Calculated properties

compound & symmetry & system & method & remark & result \\
\hline
wurtzite AlN & - & pair made of O on the N site and Ti on the Al site, charge 0, spin 1, about Cs symmetry, nucleus: Al with 4 N at 1.84 to 1.91 Å, 3.15 Å from the atom with the most spin, mean of 2 alike & r²SCAN on HSE06 geometries & the isotropic part lacks core polarization & ²⁷Al isotropic hyperfine coupling constant 7.66 MHz; ²⁷Al dipolar hyperfine coupling b (A∥ = a_iso + 2b) 0.66 MHz \\
Si2Zr & Cmcm & freestanding 0.99-nm-thick (010)-oriented thin film, conduction along [001] at 300 K, partitioned by atomic-sphere projection weights, slab of 6 atomic layers cleaved to leave Si 2.14 Å above the underlying Zr plane on each face & r2SCAN & - & layer-resolved ballistic conductance fraction (layer 1 from the top, Si plane) 23.2 %; layer-resolved ballistic conductance fraction (layer 2 from the top, Zr plane) 23.1 %; layer-resolved ballistic conductance fraction (layer 3 from the top, Si plane) 3.6 % \\